GGA-PBE run on Mg2TlGa (space group F-43m, #216) finished: formation energy per atom = 0.1 eV/atom